Calculated properties

## Lu-substituted GaN in the rocksalt structure (Lu cation-site fraction 50%), fully relaxed Ga₂₄Lu₂₄N₄₈ supercell, one special quasi-random structure
HSE06 on r²SCAN+rVV10 geometries results
remark: not checked against measurements
VBM relative to wurtzite, aligned at the anions: 0.78 eV
shift of the conduction band minimum from its wurtzite-phase value, referenced to the anions: 0.03 eV

## initially bare Ir(111), after adsorbing 5.2 F per nm², reaction 1/2 F2(g) → F(surface), 0.76 nm² cell
RPBE//r²SCAN+rVV10 results
remark: r2SCAN+rVV10 missed its lab check
ΔE_r averaged over coverage from 0 to this value: -2.12 eV
mean ΔE_rxn from 3.9 nm⁻² up to this coverage: -2.07 eV

## low-density a-InGaZnO₄ (ρ = 4.75 g/cm³), O atom (bonded to 1 In, 1 Ga and 1 Zn; 2.70 Å from the defect) (the higher in coupling of 2 such) at an O vacancy holding one H (charge -1; as H on metal; the missing O was bonded to 1 In and 2 Ga; nearest metals Ga at 1.6 Å, Ga at 1.8 Å, In at 2.3 Å, Zn at 3.2 Å and Zn at 3.2 Å)
HSE06 on r²SCAN geometries results
remark: such values missed their lab check; a learned potential made the glass; metals trap two of the electrons, and in HSE06 such forms are almost never as stable as charge +1
NQCC C_Q for ¹⁷O: 5.49 MHz

## β-Si3N4(0001) with 6.0 NH2 and 6.0 NH per nm², etch step (*N)2(*NH)SiF + FNO(g) → (*N)2SiF2 + *NH(NO) (FNO breaking the Si-N back bond (to *NH)), 1.50 nm² cell
HSE06-D3(BJ)//r²SCAN+rVV10 with a CCSD(T) cluster correction results
remark: not checked against measurements
binding energy of the reactant on the surface before reaction (negative if bound): -0.19 eV
reaction energy relative to the separated reactants: 0.81 eV

## amorphous In-Ga-Zn oxide (In:Ga:Zn = 2:3:1), In atom (bonded to 5 O and 1 H; to 6 O without the defect; 1.80 Å from the defect) at an O vacancy holding two H (charge 0; as two H on metals; the missing O was bonded to 2 In, 1 Ga and 1 Zn; nearest metals In at 1.8 Å, Ga at 2.1 Å, Zn at 2.4 Å, In at 2.4 Å and In at 3.4 Å)
HSE06 on r²SCAN geometries results
remark: such values missed their lab check, which had only other elements; a learned potential made the glass
¹¹⁵In nuclear quadrupole coupling constant (C_Q): 205 MHz

## Nb [Im-3m], free-standing 2.35 nm thick (110) film, 10 atomic layers
DFT (r2SCAN) results
N(E_F): 1.38 states/(eV atom)

## amorphous MoO₃ with an OH density of 4.1 nm⁻², as a model of native Mo oxide, reaction Hf(NMe2)4 → Hf(NMe2)3* + NMe2* (Hf(NMe2)4 = tetrakis(dimethylamido)hafnium) at a full inhibitor layer of acetic acid (bound by AcOH + OH* → C2H3O2* + H2O; 4.1 per nm²), supercell area 1.46 nm², p_gas = 10 Pa
transition-state theory on r²SCAN+rVV10 results
remark: not checked against measurements; a lower path may exist; a structure isn't fully relaxed; from a constrained structure, not a true saddle; includes a rearrangement of the surface; one patch of a glass that a learned potential made; other bonds change too; the product can fall back, so it assumes a further step that takes 1 s; the reference layer relaxed to a lower form; with estimated vibrations
log10 of the site-normalised net rate (s⁻¹) at 150 °C, parallel reactions not considered: -4.4
log10 of the site-normalised net rate (s⁻¹) at 250 °C, parallel reactions not considered: -4.6
log10 of the site-normalised net rate (s⁻¹) at 350 °C, parallel reactions not considered: -6.4

## gaseous MoCl4Br, name: bromotetrachloromolybdenum
ωB97M-V without VV10//ωB97X-D3(BJ) results
net dipole moment: 0.96 D

## a-In-Ga-O (cation ratio In:Ga = 1:1), O atom (bonded to 3 In; 3.51 Å from the defect) at an O vacancy (charge 0; the missing O was bonded to 3 In; nearest metals In at 1.7 Å, In at 1.9 Å, In at 2.6 Å, Ga at 3.4 Å and Ga at 3.5 Å)
LAK on r²SCAN geometries results
remark: such values missed their lab check; a learned potential made the glass
NQCC C_Q for ¹⁷O: 3.93 MHz

## sinoite (Si₂N₂O), Hᵢ–Hᵢ pair, charge +1, spin 1/2, about C1 symmetry, nucleus: Si with 1 O at 1.62 Å and 3 N at 1.72 to 1.73 Å, 2.72 Å from the atom with the most spin
r²SCAN on HSE06 geometries results
remark: this charge is never the stable one
net unpaired spin inside the atomic Voronoi polyhedron: -0.002 electrons

## gas-phase reaction TiBr4 + H2O → TiBr3(OH) + HBr
transition-state theory on ωB97M-V//PBE0-D3(BJ) results
remark: not checked against measurements; the barrier from the reactants' complex may be much higher
log10 k_eff (s⁻¹) per molecule at 100 Pa co-reactant pressure and 200 °C: -1.4
log10 k_eff (s⁻¹) per molecule at 100 Pa co-reactant pressure and 300 °C: -0.5
log10 k_eff (s⁻¹) per molecule at 100 Pa co-reactant pressure and 400 °C: 0.1

## CH₃NH adsorbed on the Si-terminated CoSi₂(111) surface
RPBE//rev-vdW-DF2 results
remark: the same calculation in rev-vdW-DF2 missed its lab check
energy of formation from CH₄(g), NH₃(g) and H₂(g): 0.76 eV

## YTe3 [Cmcm], r2SCAN structure, axes a < c < b
PBEsol + Boltzmann transport with a constant relaxation time results
remark: the same calculation in r2SCAN missed its lab check on Hall coefficients for a constant mean free path; without dispersion, so weakly bound layers or chains may lie too far apart; so anisotropic that a polycrystal's value can lie far from the mean; numerically unsure, as it hardly conducts in one direction
ordinary R_H (B ∥ a, B → 0, 295 K): -0.584 ×10⁻¹⁰ m³/C
ordinary R_H (B ∥ b, B → 0, 295 K): 0.411 ×10⁻¹⁰ m³/C
low-field ordinary R_H (295 K, H ∥ c): -7.63 ×10⁻¹⁰ m³/C
ordinary Hall effect (OHE) coefficient averaged over orientations at 295 K (weak field, negative for electrons): -2.60 ×10⁻¹⁰ m³/C

## single Pt atom on freestanding monolayer h-BN with a divacancy, at the saddle point for penetration through the sheet
r²SCAN+rVV10 results
d_⊥ from the sheet mid-plane: 0.50 Å
Bader partial charge of platinum: 0.08 e
site-projected moment of Pt (Hirshfeld scheme): 0.00 μB
M_tot: 0 μB
shortest Pt-N distance: 2.00 Å
shortest Pt-B distance: 2.04 Å

## the aqueous cleavage of the Si-O bond of SiF3-OB(OH)2 (a cluster model of borosilicate glass) by HF with H3O⁺, 3 further explicit waters, etchant at 1 mol/L, its parts already together, an alternative to the lowest path found, associative path
ωB97M-V/C-PCM//B3LYP-D4 results
remark: this method missed its lab check
ΔG‡ at 25 °C (maximum rise in G from the reactants or any prior minimum): 68.1 kJ/mol

## wurtzite Al₀.₆₇Sc₀.₃₃N with substitutional Zn on 12.5% of cations, charge-compensated by N vacancies on 4.17% of the N sublattice, 0 GPa, Al₂₆Sc₁₆Zn₆N₄₆ quasirandom supercell, single configuration, one polar domain
hybrid DFT (HSE06) results
remark: the same calculation in r2SCAN+rVV10 missed its lab check
piezoelectric strain coefficient d33: 25.7 pm/V
piezoelectric strain coefficient d31: -9.0 pm/V
piezoelectric strain coefficient d15: -2.5 pm/V
d33,f (clamped film, along c): 13.86 pm/V

## wurtzite AlN with 16.7% Zn and 16.7% Si on the cation sublattice, (0001) layer biaxially strained by +3%, one Al₃₂Zn₈Si₈N₄₈ quasirandom cell, no configurational averaging
DFT (PBEsol) results
remark: not checked against measurements
unit-cell edge length a: 3.198 Å
c-axis length: 4.914 Å

## gas-phase dissociative electron attachment e⁻ + C6H5F → C6H4F⁻ (SMILES Fc1[c]cccc1) + H, parent molecule: fluorobenzene
CCSD(T)//ωB97X-D3(BJ) results
remark: not checked against measurements
0 K thermochemical threshold energy: 3.16 eV

## S at the W site of a free-standing 2H-phase Janus WSSe monolayer
r²SCAN+rVV10 results
remark: an unsure charge correction; such values missed their lab check
double acceptor level (2-/-) above E_v: 2.41 eV
double acceptor level (2-/-) below E_c: -0.56 eV
ε(-1/-2) − E_vac: -3.26 eV

## Ni single atom + 2 V_S (adjacent, both top layer) in free-standing 1H-WS₂ monolayer, adsorption from the upper side, relaxed
r²SCAN+rVV10 results
Bader partial charge of nickel: -0.06 e
site-projected moment of Ni (Hirshfeld scheme): 0.00 μB
M_tot: 0 μB
shortest Ni-W distance: 2.44 Å

## B adatom on Rh(111)
optB88-vdW//rev-vdW-DF2 results
remark: the same calculation in rev-vdW-DF2 missed its lab check
formation energy (reference species: BH₃(g), H₂(g)): -1.14 eV

## the gas-phase oxidative addition Ni(PF3)3 + NH3 → NiH(NH2)(PF3)3
ωB97M-V//ωB97X-D3(BJ) results
remark: this method missed its lab check on transition metals' reaction enthalpies; a species has a lower, rearranged form; a species is a high-lying triplet, not what would really form
Δ_rH(298 K): 185.9 kJ/mol
reaction Gibbs free energy (T = 100 °C, p = 1 bar): 232.2 kJ/mol
reaction Gibbs free energy (T = 200 °C, p = 1 bar): 244.8 kJ/mol
reaction Gibbs free energy (T = 300 °C, p = 1 bar): 257.1 kJ/mol
reaction Gibbs free energy (T = 400 °C, p = 1 bar): 269.2 kJ/mol

## amorphous Al₂O₃ with a surface OH density of 7.2 nm⁻², surface Al atom (bonded to 5 O, and to F of the adsorbate; 2.0 Å below the adsorbate-free surface's top heavy atom) beside intact adsorbed CH3F, areal coverage of 0.90 per square nanometer
PBEsol ΔSCF on r²SCAN+rVV10 geometries results
remark: its lab check passed, but had no case like this; one small patch, and a learned potential made the glass; the surface is metastable, as it has a lower form
ΔBE(Al 2p3/2) vs. the substrate peak: 0.87 eV

## bare copper(111), reaction [C11H19O2]* + Hf(NMe2)4 → NMe2* + [C11H19O2]Hf(NMe2)3* (Hf(NMe2)4 = tetrakis(dimethylamido)hafnium) at a full inhibitor layer of 2,2,6,6-tetramethyl-3,5-heptanedione (enol) (bound by Hthd → C11H19O2* + ½ H2; 1.3 per nm²), supercell area of 1.48 nm²
r²SCAN+rVV10 results
remark: an unconfirmed saddle
Bader charge of the reacting Cu atom at the transition state: 0.23 e
Bader charge of the reacting O atom at the transition state: -1.26 e
Bader charge of the reacting Hf atom at the transition state: 2.54 e
Bader charge of the reacting N atom at the transition state: -1.08 e